Calculated properties

[DFT (PBE)] In2AlGa5 (space group Fmmm), Hg substituting for Ga (12-fold site), 20% Hg (remark: doubtful): lattice parameter c = 12.73 Å
[HSE06+D3(BJ)] LaSO(110) surface (space group Cmce, #64), thickness t = 10.7 Å: IP = 4.17 eV
[LAK] rocksalt yttrium(III) nitride(001) surface, thickness t = 14.6 Å: IP = 3.47 eV
[DFT (PBE)] monoclinic zirconium(IV) oxide(010) surface, thickness t = 5.2 Å (remark: doubtful: it includes the strain energy of another functional's geometry): surface energy = 2.18 J m-2; vs measured: ZrO2 (monoclinic, P21/c): mean surface energy 2.9 J/m² (surface enthalpy, hydrated surface, averaged over facets, calorimetry on nanoparticles)
[DFT (LDA)] TaTiSe₄ (space group P6̄m2, #187), neutral native Ti interstitial (Tiᵢ), 24-atom cell, μ_i = μ_i(pure element) (remark: doubtful: it includes the strain energy of another functional's geometry): E_f = -2.92 eV
[PET-OMat-S (machine-learned potential)] ordered PbSe₀.₈Te₀.₂(100) surface (space group C2/m, #12), thickness t = 18.9 Å: surface energy = 0.32 J m-2
[DFT (PBE)] geikielite (magnesium titanium trioxide), (112̄0) surface, thickness t = 10.2 Å: CBM depth below vacuum = 3.93 eV
[vdW-DF-cx] ordered InSe₀.₇₅S₀.₂₅ (space group P3m1, #156), neutral vacancy on the In sublattice (VIn) (site 2 of 4), supercell of 32 atoms (remark: doubtful: the moment doesn't fit the electron count, so bands are partly filled on this k-mesh): net μ_spin per cell = 0.524 μ_B, maximum spin magnetic moment on a single atom = 0.051 μ_B